At the r²SCAN+D3(BJ) level, a carbon atom occupying a nitrogen lattice site (site 5 of 6) in hafnium zirconium niobium nitride HfZr$_{4}$NbN$_{6}$ (P3m1) (1/18 substitution) shows a density of electronic states g(E) within roughly 0.4 eV on either side of the Fermi level of 0.313 states/eV per atom.

At the r²SCAN+D3(BJ)+SOC level, a selenium atom occupying a phosphorus lattice site in barium indium phosphide BaInP (Pnma) (1/8 substitution) shows a density of electronic states g(E) within roughly 0.4 eV on either side of the Fermi level of 0.254 states/eV per atom.